Calculated properties

r²SCAN+rVV10 gives the reaction O-VO(OiPr)2* + H2O → O-V(OH)2(OiPr)2* (addition across a double bond; following O-H* + VO(OiPr)3 → O-VO(OiPr)2* + iPrOH; the grafted V is bonded to one O of the surface) on OH-terminated α-cristobalite SiO2(101), 4.9 single SiOH/nm² (1.63 nm² cell) a Bader atomic charge Q(V) of the reacting atom in the transition-state structure of 2.35 e.